First-principles data

compound	symmetry	method	result
LaMgGeBr	R-3m	r2SCAN+rVV10	ΔE(VB1–VB2) 0.00 eV
K5OIBr2	Immm	r2SCAN+rVV10	distance to the convex hull 6 meV atom⁻¹; cohesive energy of the solid 2.99 eV per atom; calculated density 2.79 g/cc; formation energy with SOC -1.669 eV per atom
Ni5P3Si2	Pbca	r2SCAN meta-GGA	nearest-neighbour bond length d(Ni–P) 2.20 angstrom; nearest-neighbour bond length d(Ni–Si) 2.25 angstrom
K2CuMnCl5	Cmc21	r2SCAN+U+rVV10	mean Mn spin moment together with the spin it induces in its surroundings 5 μB
Rb2C3O3N3H	Cmcm	r2SCAN meta-GGA	c-axis hole effective mass 7.2 m₀; hole effective mass along a 10 m₀; hole effective mass along the b axis 13 m₀
Y3Ir2Ge4	C2/m	r2SCAN meta-GGA	DOS at E_F with SOC 0.44 per eV per atom
Cu2O24P6V3W	P1	HSE06 hybrid DFT	theoretical E_g (one spin channel) 4.42 eV
B2Eu2O6Zn	C2/m	r2SCAN meta-GGA	distance to the convex hull 73 meV atom⁻¹; cohesive energy of the solid 5.92 eV per atom; calculated density 6.46 g/cc
AgAuLaY	Amm2	r2SCAN meta-GGA	mean Bader charge on lanthanum atoms 1.40 e; mean Bader charge on yttrium atoms 1.66 e; mean Bader charge on silver atoms -1.30 e; mean Bader charge on gold atoms -1.76 e
Sc2Cr2O7	C2/m	r2SCAN meta-GGA	Weiss temperature θ_W -219 K
Cs4PaS12U3	Im-3m	r2SCAN+rVV10	zz component of the Cs electric-field-gradient tensor in its principal axis system 0.33 ×10²¹ V/m²; (V_xx − V_yy)/V_zz at the Cs site 0.00; magnitude of the Cs quadrupole coupling constant 0.028 MHz; highest pure quadrupole resonance frequency of cesium 0.006 MHz; zz component of the Pa electric-field-gradient tensor in its principal axis system 0.00 ×10²¹ V/m²
InSn3	I4/mmm	r2SCAN meta-GGA	DOS(E_F) 0.42 per eV per atom
Cr2MnO6V	P1	r2SCAN+U	electron effective mass along an axis tilted 13 degrees from [1−11] 3.1 m₀; electron effective mass along an axis tilted 18 degrees from [1−1−1] 4.3 m₀; electron effective mass along an axis tilted 6 degrees from [11−1] 6.5 m₀
Tutton salt (NH4)2Be2NiF8·6H2O	-	r2SCAN+U+rVV10	average Bader volume of N 16.1 Å3; average Bader volume of H 2.0 Å3; average Bader volume of Be 1.3 Å3; average Bader volume of Ni 8.9 Å3; average Bader volume of O 17.2 Å3; average Bader volume of F 16.2 Å3
La2RuPt3Ga4	P-4m2	r2SCAN meta-GGA	average Bader volume of La 21.1 Å3; average Bader volume of Ru 20.0 Å3; average Bader volume of Pt 24.7 Å3; average Bader volume of Ga 14.1 Å3
AgPS5Ti	P-1	r2SCAN+rVV10	centroid of the occupied S 3p PDOS (E_VBM = 0) -2.79 eV